Calculated properties

We ran r²SCAN molecular dynamics on one impact of a neutral 6.8 eV Xe atom on bare Pt(111) (incident at 45° from the normal, on a line that passes 1.69 Å from Pt at the top and 0.41 Å from Pt at the top, slab at 0 K) (remark: not checked against measurements; one trajectory, not a mean) and found that its final count N_broken of broken slab bonds is 0.00.